Computed values

Compound, System, Method, Computed thin-slab band gap with surface states for the starting surface [eV], pre-reaction HOMO level of the slab relative to E_vac [eV], Vacuum-aligned lowest empty level of the slab before the surface reaction [eV], Computed energy gap of the reacted thin slab including surface states once any gaseous product has left [eV], E_HOMO − E_vac of the slab after the reaction step with any gaseous product removed [eV], "Lowest unoccupied eigenvalue of the final-state slab (E_vac = 0, any gas-phase product removed) [eV]"
β-Si3N4(0001) with respective NH2 and NH surface densities of 6.0 and 6.0 nm⁻², "reaction Al-N-H* + SiH2I2 → Al-N-SiH2I* + HI (next cycle's ligand exchange; following N-H* + AlMe3 → N-AlMe2* + CH4 and then N-AlMe2* + NH3 → N-AlMe(NH2)* + CH4 and then N-AlMe(NH2)* + NH3 → N-Al(NH2)2* + CH4; the grafted Al is bonded to one N and two NH2 of the surface), cell area 1.50 nm²", HSE06-D3(BJ)//r2SCAN+rVV10, 4.17, -5.02, -0.85, 4.47, -5.65, -1.18